Computed values

Zn3Cd5Te8 (space group P1) by SOGGA (remark: doubtful: it includes the strain energy of another functional's geometry) → energy of mixing from ZnTe and CdTe in the I4/m structure 9.266 meV/atom
Pt2AgGa (space group P4/mmm), Al substituting for Ga, 1 in 8 by GGA-PBEsol → density of states within about 0.4 eV of the Fermi level 0.255 states/eV per atom
Ga2O3 (space group Pbcn), (100) surface, film 14.7 angstroms in thickness by GGA-PBEsol (remark: doubtful: the cell isn't fully relaxed) → surface energy 1.2 J/m2
Ga3AlP2Sb2 (space group R3m), Ga-site Zn (ZnGa) (site 1 of 3), 1 in every 12 substituted by SOGGA (remark: doubtful: it includes the strain energy of another functional's geometry) → substitution energy 0.0 eV
FeCo3Pd3 (space group Imm2), (010) surface, 7.1 Å film by PET-OMat-S (machine-learned potential) → surface energy 2.0 J/m2
V3GaC (space group Cmcm) by mBEEF → density of states within about 0.4 eV of the Fermi level 0.648 states/eV per atom
NbRuNiAl (space group F-43m), (110) surface, film 6.4 angstroms in thickness by BLYP (remark: doubtful: it includes the strain energy of another functional's geometry) → surface energy 1.4 J/m2
ScWN3 (space group P2_1/m), (001) surface, film 15.0 angstroms in thickness by LDA → electron affinity 4.1 eV
CeSnBi2 (space group C2/m) by GGA-PBEsol → volume 27 Å³/atom
CaY2Pd (space group P4/mmm), (110) surface, film 10.0 angstroms in thickness by r²SCAN → calculated band gap 0.0 eV
FeCoPdNi (space group P4mm) by GGA-PBEsol → lattice constant a 2.558 Å, lattice constant c 7.218 Å
Pd5AgSi (space group P4/mmm), Pd-site Ni (NiPd) (12-fold site), 1 in every 20 substituted by GGA-PBEsol → substitution energy 0.7 eV
BaSrPtGe (space group R3m), (11-20) surface, film 8.8 angstroms in thickness by GGA-PBEsol → density of states within about 0.2 eV of the Fermi level 0.909 states/eV per atom
MgRh2Zn3Si2 (space group P3m1), Si-site Bi (BiSi) (site 1 of 2), 1 in every 8 substituted by BEEF-vdW → density of states within about 0.4 eV of the Fermi level 0.228 states/eV per atom
hcp Ru (space group P63/mmc), Zn substituting for Ru, 1 in 36 by r²SCAN+SOC (remark: doubtful: it includes the strain energy of another functional's geometry) → substitution energy 0.5 eV
Ti4Mn3Fe (space group P4/mmm) by r²SCAN (remark: doubtful) → density of states within about 0.4 eV of the Fermi level 0.836 states/eV per atom, spin polarisation near the Fermi level -61.41 %, largest spin moment on one atom 2.245 μB
FeCo5Pd2 (space group P3m1), (11-20) surface, film 6.4 angstroms in thickness by r²SCAN → magnetic moment 1.7 μB/atom
Sc2Bi3SbTe9 (space group P1), neutral Bi vacancy (VBi) (site 3 of 3), supercell of 30 atoms by r²SCAN+D3(BJ)-ATM (remark: doubtful: the moment doesn't fit the electron count, so bands are partly filled on this k-mesh) → net spin moment of the cell 0.834 μB, largest spin moment on one atom 0.205 μB
Sr2Zn3Ga4Ge (space group P-4m2), neutral Ge-on-Ga antisite (site 3 of 3), 30-atom cell, from the pure elements by r²SCAN+D3(BJ) → formation energy 0.2 eV
Sc5Si3 (space group I4/mcm), (101) surface, 11.9 Å film by GGA-PBEsol → work function 3.4 eV
Ge3SSeTe (space group P1), neutral Te-on-Se antisite (3-fold site), 36-atom cell, from the pure elements by GGA-PBEsol → formation energy 0.3 eV
FePtPdCu (space group I-4m2) by PBEsol+DMFT → largest lasting moment of a d shell in the paramagnet 2.879 μB, largest instantaneous moment of a d shell 3.010 μB
LaCu3Ga4 (space group P4/mmm), neutral H interstitial, 32-atom cell by r²SCAN → largest shift of a host atom 0.082 Å
Hg5SeTe4 (space group I-4), (100) surface, film 20.3 angstroms in thickness by GGA-PBEsol → ionization potential 5.0 eV